DFT (r2SCAN) predicts that a Zn atom (bonded to 4 O; 3.84 Å from the defect) at interstitial H (charge -1; as H on metal; nearest metals Ga at 1.7 Å, Zn at 1.8 Å, Zn at 2.1 Å, Zn at 3.3 Å and Ga at 3.7 Å) in low-density a-InGaZnO$_{4}$ (ρ = 5.53 g/cm³) (remark: such values missed their lab check; a learned potential made the glass; usually not the lowest form at this charge; includes a lasting rearrangement of the glass) has a ⁶⁷Zn quadrupole coupling C_Q (eQV_zz/h) of -26.4 MHz and an asymmetry η$_{Q}$ of the quadrupole coupling tensor of 0.55.